Calculated properties

- MnP$_{2}$Sn (space group I-42d): r2SCAN cell volume per atom 23.4 Å^3/atom
- CCaMn (space group P4/nmm): r2SCAN net magnetic moment μ 0.00 μB per atom
- ThB2C (space group R-3m): r2SCAN theoretical density 8.89 g cm⁻³, crystal binding energy relative to isolated atoms 7.08 eV per atom, N(E$_{F}$) 0.17 per eV per atom
- α-lanthanum metaborate, ISPIN = 1: r²SCAN+rVV10 modulus of rigidity (G) 57.7 GPa, elastic modulus (E) 151 GPa
- sodium yttrium carbonate (space group R-3): HSE06 net magnetic moment μ 0.00 μB per atom
- As$_{2}$CaMn$_{2}$ (space group I4/mmm): r²SCAN+rVV10 net magnetic moment μ 0.00 μB per atom
- vacancy-ordered double perovskite Br$_{6}$HfRb$_{2}$: r²SCAN+rVV10 theoretical density 4.66 g cm⁻³, energy relative to competing phases -83 meV atom⁻¹, crystal binding energy relative to isolated atoms 3.78 eV per atom
- K$_{4}$O$_{8}$Th$_{3}$ (space group R-3m): PBE net magnetic moment μ 0.00 μB per atom
- ZrRhP (space group Pnma): r2SCAN theoretical density 8.15 g cm⁻³, energy relative to competing phases -196 meV atom⁻¹, N(E$_{F}$) 0.08 per eV per atom
- Eu$_{2}$FeP$_{2}$ (space group Ibam): r2SCAN (remark: the magnetic order is undecided) net magnetic moment μ 0.00 μB per atom
- FO$_{5}$Ru$_{3}$ (space group Cmmm): PBE net magnetic moment μ 0.00 μB per atom
- HTiV (space group P4/nmm): r2SCAN largest local moment 0.98 μB, magnetization 0.00 T, magnitude of the spin polarization at the Fermi level 0.0 %, FM stabilisation energy against the most favourable competing order -24 meV per magnetic atom
- AsMnNb (space group P-62m): r2SCAN (remark: the magnetic order is undecided) net magnetic moment μ 0.31 μB per atom
- CrF$_{2}$Fe$_{2}$O$_{4}$ (space group P4$_{2}$/mnm): r²SCAN+rVV10 (remark: the magnetic order is undecided) largest local moment 3.58 μB, magnetization 0.00 T, magnitude of the spin polarization at the Fermi level 0.0 %, FM stabilisation energy against the most favourable competing order -170 meV per magnetic atom
- ordered MnI$_{1.5}$Br$_{0.5}$ (space group P3m1): r²SCAN+rVV10 cell volume per atom 31.7 Å^3/atom
- stannite-type copper zinc tin sulfide: r2SCAN theoretical density 4.60 g cm⁻³, energy relative to competing phases 3 meV atom⁻¹, crystal binding energy relative to isolated atoms 3.61 eV per atom; vs lab value: density = 4.567 g/cm³ (kesterite, powder, X-ray density, X-ray diffraction)